{"compound": "Si0.5Ge0.5(100), with OH on each dimer's Si and H on its Ge, on alternate sides of the row, after replacing 1.6 OH per nm² by F", "system": "reaction OH(surface) + 1/2 F2(g) → F(surface) + 1/2 O2(g) + 1/2 H2(g), 1.23 nm² cell", "method": "RPBE//r2SCAN+rVV10", "remark": "r2SCAN+rVV10 missed its lab check on metals; one random arrangement of the alloy", "mean energy change of the reaction on going from zero to this coverage [eV]": -0.78}
{"compound": "bare buckled-dimer Ge(100), p(2×2) cell, following HCl adsorption to 4.7 × 10¹⁴ molecules cm⁻²", "system": "reaction HCl(g) → HCl(surface, split or whole), 1.28 nm² cell", "method": "rev-vdW-DF2//r2SCAN+rVV10", "remark": "r2SCAN+rVV10 missed its lab check on metals; a rebuilt layer, which a real surface needn't reach", "mean energy change of the reaction on going from zero to this coverage [eV]": -1.20, "avg. reaction energy, initial coverage 3.1 nm⁻², final coverage as stated [eV]": -0.40}
{"compound": "initially adsorbate-free anatase TiO2(101) with 3.4 × 10¹⁴ O atoms/cm² replaced, 2 Cl for each O", "system": "reaction O(surface) + Cl2(g) → 2 Cl(surface) + 1/2 O2(g), 1.16 nm² cell", "method": "r2SCAN+rVV10", "remark": "not checked against measurements", "mean energy change of the reaction on going from zero to this coverage [eV]": -0.37}
{"compound": "initially bare AlN(10-10) after substitution of 2.2 N per nm², each by 3 Br", "system": "reaction N(surface) + 3 HBr(g) → 3 Br(surface) + NH3(g), 0.93 nm² cell", "method": "r2SCAN+rVV10", "remark": "not checked against measurements", "mean energy change of the reaction on going from zero to this coverage [eV]": -4.93, "avg. reaction energy, initial coverage 1.1 nm⁻², final coverage as stated [eV]": -4.66}
{"compound": "fluorinated bixbyite In2O3(111) (3.4 bridging F/nm²) after adsorption of 2.3 HF/nm²", "system": "reaction HF(g) → HF(surface, split or whole), 1.78 nm² cell", "method": "rev-vdW-DF2//r2SCAN+rVV10", "remark": "not checked against measurements; a rebuilt layer, which a real surface needn't reach", "mean energy change of the reaction on going from zero to this coverage [eV]": -1.07, "avg. reaction energy, initial coverage 1.1 nm⁻², final coverage as stated [eV]": -1.15}
{"compound": "fluorinated wurtzite ZnO(0001) surface with 5.6 bridging F atoms per nm², following uptake of 1.8 HF molecules per nm²", "system": "reaction HF(g) → HF(surface, split or whole), 1.08 nm² cell", "method": "RPBE//r2SCAN+rVV10", "remark": "not checked against measurements; a rebuilt layer, which a real surface needn't reach; the polar slab has an unscreened field", "mean energy change of the reaction on going from zero to this coverage [eV]": -1.10, "avg. reaction energy, initial coverage 0.9 nm⁻², final coverage as stated [eV]": -1.01}
{"compound": "Cu(111) slab, initially bare, with N surface coverage of 4.6 atoms per square nanometre", "system": "reaction 1/2 N2(g) → N(surface), 0.66 nm² cell", "method": "RPBE//r2SCAN+rVV10", "remark": "r2SCAN+rVV10 missed its lab check; a rebuilt layer, which a real surface needn't reach", "mean energy change of the reaction on going from zero to this coverage [eV]": 1.64, "avg. reaction energy, initial coverage 1.5 nm⁻², final coverage as stated [eV]": 1.52}
{"compound": "F-substituted m-ZrO2(-111), initially bare, with 6.8 O per nm² removed and 2 F added for each", "system": "reaction O(surface) + F2(g) → 2 F(surface) + 1/2 O2(g), 1.33 nm² cell", "method": "rev-vdW-DF2//r2SCAN+rVV10", "remark": "not checked against measurements", "mean energy change of the reaction on going from zero to this coverage [eV]": -4.66}
{"compound": "rearranged bare monoclinic HfO2(001) after replacement of 0.9 O/nm² with 2 F each", "system": "reaction O(surface) + 2 HF(g) → 2 F(surface) + H2O(g), 1.05 nm² cell", "method": "r2SCAN+rVV10", "remark": "not checked against measurements; a rebuilt layer, which a real surface needn't reach", "mean energy change of the reaction on going from zero to this coverage [eV]": -3.12}
{"compound": "Ni(111) slab, initially bare, with Cl surface coverage of 6.4 atoms per square nanometre", "system": "reaction 1/2 Cl2(g) → Cl(surface), 0.62 nm² cell", "method": "RPBE//r2SCAN+rVV10", "remark": "r2SCAN+rVV10 missed its lab check; its electronic state is in doubt", "mean energy change of the reaction on going from zero to this coverage [eV]": -1.67, "avg. reaction energy, initial coverage 4.8 nm⁻², final coverage as stated [eV]": -1.58}
{"compound": "Cl-covered InP(110) at a coverage of 2.7 Cl atoms/nm², starting from the clean surface", "system": "reaction 1/2 Cl2(g) → Cl(surface), 1.47 nm² cell", "method": "RPBE//r2SCAN+rVV10", "remark": "r2SCAN+rVV10 missed its lab check on metals; a rebuilt layer, which a real surface needn't reach", "mean energy change of the reaction on going from zero to this coverage [eV]": -1.45, "avg. reaction energy, initial coverage 1.4 nm⁻², final coverage as stated [eV]": -1.59}
{"compound": "Cl-covered RuAl(110) at a coverage of 1.0 Cl atoms/nm², starting from the clean surface", "system": "reaction Cl(g) → Cl(surface), 1.00 nm² cell", "method": "RPBE//r2SCAN+rVV10", "remark": "r2SCAN+rVV10 missed its lab check; r2SCAN+rVV10's magnetism here may be an artefact", "mean energy change of the reaction on going from zero to this coverage [eV]": -3.11}